Computed values

When substitutional Ga on the Al site (Ga_{Al}) in full-Heusler AlRu₂Ti (1 of 8 replaced) is calculated with r2SCAN+rVV10 (remark: doubtful: it includes the strain energy of another functional's geometry), the substitution energy E_sub is 0.52 eV.